First-principles data

parallel bilayer GaS sliding from the AbbA BccB to the AbbA CaaC configuration (at 2 GPa vertical pressure, sites listed from the bottom up, capitals for anions) was studied in DFT-LDA (remark: not checked against measurements), where its second-order 2D elastic constant C11 of a single sheet equals 94.0 N/m and its second-order 2D elastic constant C12 of a single sheet equals 22.5 N/m.